AcZnAsO in P4/nmm, (100) surface, 4.1 Å film / mTASK / theoretical VBM–CBM gap: 2.2 eV
Al$_2$Ir$_2$Mn$_2$TaV in #115, neutral vanadium-on-Mn antisite defect, 32-atom cell / SCAN+rVV10 / average DOS within approximately ±0.4 eV of the Fermi level: 0.174 states/eV per atom / spin polarization around the Fermi energy: -56.01 % / total spin magnetic moment of the cell: 2.095 Bohr magnetons / largest atomic spin magnetic moment: 1.769 Bohr magnetons